formula & space group & method & result & experiment \\
\hline
ilmenite-type AgSbO3 & - & r2SCAN meta-GGA & crystallographic density D_x 6.67 g/cm³; E_hull (compound itself excluded from the hull) 19 meV/atom; cohesive energy per atom 3.92 eV atom⁻¹ & - \\
GeS & Imm2 & r²SCAN+D4 & crystallographic density D_x 3.30 g/cm³; E_hull (compound itself excluded from the hull) 59 meV/atom & GeS (amorphous): density = 3.31 g/cm³ (freshly precipitated powder) \\
SrIr2B2 & Fddd & r2SCAN meta-GGA & crystallographic density D_x 10.72 g/cm³; E_hull (compound itself excluded from the hull) -97 meV/atom; cohesive energy per atom 6.41 eV atom⁻¹; Fermi-level density of states 0.17 per eV per atom & - \\
Cs4CdGe3Cl12 & R3m & r²SCAN+rVV10 & net magnetization 0.0 μ_B/atom & - \\